AgCdIrH6 (F-43m) | LDA (VWN) (remark: doubtful) | electron effective mass 0.65 m0
Li2SiO3 (Cc) | r2SCAN+D3(BJ)-ATM | electron effective mass 0.55 m0
LiCa2AgI6 (R3) | r2SCAN meta-GGA | electron effective mass 0.49 m0
Ca2KCsSb2 (P4mm) | TASK | electron effective mass 0.82 m0
Li2Be2PAs (P-6m2) | DFT (PBEsol) | electron effective mass 0.25 m0
Na2HOBr (P21/m) | OFR2 | electron effective mass 0.37 m0
Al2In2P3Sb (Amm2) | DFT (PBEsol) | electron effective mass 0.12 m0
Ca2KRbSb2 (P4mm) | r2SCAN meta-GGA | electron effective mass 0.69 m0
AlGaInN3 (Cm) | TM | electron effective mass 0.16 m0
BiSO3F (P21/m) | N12 (remark: doubtful) | electron effective mass 0.75 m0
BiSb3S4TeSe (Cm) | r2SCAN+rVV10 | electron effective mass 0.40 m0
Sr2P2O7 (C2/m) | DFT-LDA | electron effective mass 0.50 m0
TiZnCs2Te4 (I-42m) | r2SCAN meta-GGA | electron effective mass 1.25 m0
Ga3BP4 (P-4m2) | r2SCAN meta-GGA | electron effective mass 0.35 m0
La3Si2N3O4 (I-4m2) | HSE06 hybrid DFT | electron effective mass 0.44 m0
TlLi2AsSe4 (I-42m) | MVS | electron effective mass 1.32 m0
PbSr2 (Fm-3m) | SCAN | electron effective mass 0.11 m0
SnMg4Se5 (Immm) | MS1 | electron effective mass 0.31 m0
Al2InYN4 (I-4) | DFT-LDA | electron effective mass 0.25 m0
Cd7Se3Te4 (R3m) | r2SCAN meta-GGA | electron effective mass 0.09 m0
SrCa3S4 (Cmmm) | WC (remark: doubtful) | electron effective mass 0.41 m0
SnSi11 (P-4m2) | TPSS | electron effective mass 0.28 m0
Ba3Sb2 (P-3m1) | rev-vdW-DF2 (remark: doubtful: the gap is so narrow that the bands may be inverted) | electron effective mass 0.33 m0
Hf2GeN4 (P-3m1) | DFT (PBEsol) | electron effective mass 0.23 m0